Calculated properties

Ga4PAs2Bi [Amm2]
functional: DFT (PBEsol)
computed band gap: 0.0 eV